DFT results

rev-vdW-DF2 gives CH2CCHC* on NiSi(010) (Ni/Si termination, cell with b < a < c) a net Bader charge on the adsorbate of -2.16 e, a work function change on adsorption (one adsorbate per 1.16 nm²) of -0.37 eV and a highest harmonic wavenumber of the adsorbate of 3106 cm-1. r²SCAN+rVV10 predicts that Fe(CO)5 adsorbed on α-cristobalite SiO2(101) with 4.9 single silanols per nm² (coverage 0.61 per nm², intact) has a net Bader charge on the adsorbate of -0.01 e and a vacuum level shift on adsorption of -0.02 eV. rev-vdW-DF2 gives NO adsorbed on Si-terminated CoSi2(111) precovered with 2.7 O per nm² (1.12 nm² cell) (remark: the surface itself rearranges) a net Bader charge on the adsorbate of -2.06 e, a work function change on adsorption of 0.12 eV and a highest harmonic wavenumber of the adsorbate of 797 cm-1. rev-vdW-DF2 gives HBr adsorbed on Mo(110) precovered with 5.3 Br per nm² (1.12 nm² cell) a net Bader charge on the adsorbate of 0.00 e, a work function change on adsorption of -0.22 eV and a highest harmonic wavenumber of the adsorbate of 2149 cm-1. rev-vdW-DF2 predicts that Si2H6 adsorbed on Si-precovered Ru(0001) with 11.8 Si atoms per nm² (1.02 nm² cell) (remark: the layer has a lower arrangement that the search missed) has a net Bader charge on the adsorbate of -0.03 e, a work function change on adsorption of -0.12 eV and a highest harmonic wavenumber of the adsorbate of 2155 cm-1. r²SCAN+rVV10 predicts that HNEt2 adsorbed on amorphous Al2O3 with 7.2 OH per nm² (coverage 0.90 per nm², intact) (remark: one small patch, and a learned potential made the glass; the surface is metastable, as it has a lower form) has a net Bader charge on the adsorbate of 0.02 e and a vacuum level shift on adsorption of -0.76 eV. r²SCAN+rVV10 gives WCl5 adsorbed on amorphous HfO2 with 6.7 OH per nm² (coverage 0.84 per nm², intact) (remark: one small patch, and a learned potential made the glass; a bond of the surface opens) a net Bader charge on the adsorbate of -0.48 e, a vacuum level shift on adsorption of 0.87 eV and a magnitude of the adsorbate's Hirshfeld spin moment of 1.01 μB. rev-vdW-DF2 gives CH3CH* on mixed Ru/Si-terminated RuSi(110) (CsCl structure) a net Bader charge on the adsorbate of -0.89 e, a work function change on adsorption (one adsorbate per 0.97 nm²) of -0.38 eV and a highest harmonic wavenumber of the adsorbate of 2995 cm-1. r²SCAN+rVV10 gives hexafluoroacetylacetone (enol) adsorbed on bare C54-TiSi2(001) (coverage 0.64 per nm², intact) (remark: the thin slab distorts; the surface is metastable, as it has a lower form) a net Bader charge on the adsorbate of -1.49 e and a work function change on adsorption of 0.09 eV. r²SCAN+rVV10 predicts that NO adsorption on the pristine TiN(111) slab with Ti termination (coverage 1.08 per nm², intact) (remark: the slab's magnetism is unchecked; the slab's magnetism is probably much exaggerated) has a net Bader charge on the adsorbate of -1.65 e, a work function change on adsorption of 0.01 eV and a magnitude of the adsorbate's Hirshfeld spin moment of 0.02 μB. r²SCAN+rVV10 gives atomic F adsorbed on a free sheet of graphene (coverage 0.77 per nm²) a net Bader charge on the adsorbate of -0.59 e, a work function change on adsorption of 0.78 eV and a magnitude of the adsorbate's Hirshfeld spin moment of 0.00 μB. r²SCAN+rVV10 gives Zr(NEtMe)4 adsorbed on bare Ir(111) (coverage 0.63 per nm², intact) a net Bader charge on the adsorbate of 0.49 e and a work function change on adsorption of -1.56 eV. rev-vdW-DF2 predicts that CH2CHCHCH on Rh(111) has a net Bader charge on the adsorbate of -0.26 e, a work function change on adsorption (one adsorbate per 1.01 nm²) of -0.67 eV and a highest harmonic wavenumber of the adsorbate of 3039 cm-1. r²SCAN+rVV10 gives GaEt3 adsorbed on Si(100)-(2×1), with one H on each dimer atom (coverage 0.85 per nm², intact) a net Bader charge on the adsorbate of -0.05 e and a vacuum level shift on adsorption of 0.09 eV. r²SCAN+rVV10 gives SiCl4 adsorbed on Cu(100), with half a layer of Cl in fourfold hollows (c(2×2)) (coverage 0.99 per nm², intact) a net Bader charge on the adsorbate of 0.00 e and a work function change on adsorption of -0.02 eV. r²SCAN+rVV10 gives ClF3 adsorbed on hydroxylated hexagonal La2O3(0001) with 10.0 OH per nm² (coverage 0.83 per nm², intact) (remark: one of several forms of this termination; the surface is metastable, as it has a lower form; at best metastable, as a reacted form is lower in r2SCAN+rVV10) a net Bader charge on the adsorbate of -0.62 e and a vacuum level shift on adsorption of 1.19 eV. rev-vdW-DF2 gives Al(CH3)3(ads) on (Al,Ni)-terminated NiAl(110) with Cl preadsorbed at 7.5 nm⁻² (0.94 nm² cell) a net Bader charge on the adsorbate of 0.04 e, a work function change on adsorption of 0.20 eV and a highest harmonic wavenumber of the adsorbate of 3011 cm-1. r²SCAN+rVV10 predicts that SiH2Cl2 adsorbed on Ge(100)-(2×1) with one OH and one H per dimer, all OH on the same side of the row (coverage 0.78 per nm², intact) (remark: at best metastable, as a reacted form is lower in r2SCAN+rVV10) has a net Bader charge on the adsorbate of 0.00 e and a vacuum level shift on adsorption of 0.59 eV. r²SCAN+rVV10 gives butanal adsorbed on bare θ-TaN(0001), ending in Ta (coverage 1.12 per nm², intact) (remark: the surface is metastable, as it has a lower form) a net Bader charge on the adsorbate of -1.18 e and a work function change on adsorption of -0.96 eV. r²SCAN+rVV10 gives HfCp2Me2 adsorbed on 4H-SiC(0001), with one OH on each top Si atom (coverage 1.02 per nm², intact) (remark: an idealized termination) a net Bader charge on the adsorbate of 0.01 e and a vacuum level shift on adsorption of 0.20 eV. r²SCAN+rVV10 predicts that adsorbed Cr(CO)6 on the hydroxylated (-111) surface of monoclinic ZrO2, with 4.5 bridging OH groups per nm² (coverage 0.75 per nm², intact) has a net Bader charge on the adsorbate of -0.03 e and a vacuum level shift on adsorption of -0.21 eV. rev-vdW-DF2 predicts that CH3CH2CH2C on Al/Rh-terminated RhAl(110) has a net Bader charge on the adsorbate of -0.37 e, a work function change on adsorption (one adsorbate per 1.01 nm²) of -0.55 eV and a highest harmonic wavenumber of the adsorbate of 3014 cm-1. rev-vdW-DF2 gives CHCHCC adsorbed on Si-terminated PtSi(011) (axes b < a < c) a net Bader charge on the adsorbate of -1.47 e, a work function change on adsorption (one adsorbate per 1.58 nm²) of -0.20 eV and a highest harmonic wavenumber of the adsorbate of 3058 cm-1. r²SCAN+rVV10 predicts that NH3 on bare TiO2 anatase (001) (coverage 0.78 per nm², intact) (remark: the real surface's reconstruction is left out; a bond of the surface opens) has a net Bader charge on the adsorbate of 0.13 e and a vacuum level shift on adsorption of -0.14 eV. rev-vdW-DF2 gives cyclo[CCCHCHCH] adsorbed on Ni-terminated δ-Ni2Si(100) (axes b < a < c) a net Bader charge on the adsorbate of -1.67 e, a work function change on adsorption (one adsorbate per 1.05 nm²) of -0.32 eV and a highest harmonic wavenumber of the adsorbate of 3120 cm-1. r²SCAN+rVV10 predicts that MeSO3H adsorbed on Co(0001), with a full layer of H in fcc hollows (coverage 1.19 per nm², intact) has a net Bader charge on the adsorbate of -0.04 e, a work function change on adsorption of 0.75 eV and a magnitude of the adsorbate's Hirshfeld spin moment of 0.00 μB. r²SCAN+rVV10 gives hexafluoroacetylacetone (enol) adsorbed on fluorinated β-Ga2O3(010), with 2.9 terminal F and 8.7 bridging F per nm² (coverage 0.73 per nm², intact) (remark: the surface is metastable, as it has a lower form) a net Bader charge on the adsorbate of 0.08 e and a vacuum level shift on adsorption of -0.72 eV. r²SCAN+rVV10 gives CH4 on pristine cubic (bixbyite) In2O3(111) (coverage 0.56 per nm², intact) a net Bader charge on the adsorbate of 0.00 e and a vacuum level shift on adsorption of -0.11 eV. r²SCAN+rVV10 gives the β-Si3N4(0001) surface bearing 6.0 NH2 and 6.0 NH per nm², with adsorbed CO2 (coverage 0.67 per nm², intact) a net Bader charge on the adsorbate of -0.03 e and a vacuum level shift on adsorption of 0.09 eV. r²SCAN+rVV10 predicts that Sn(NMe2)4 adsorbed on bare rutile SnO2(110) (coverage 0.78 per nm², intact) has a net Bader charge on the adsorbate of 0.31 e and a vacuum level shift on adsorption of -1.72 eV.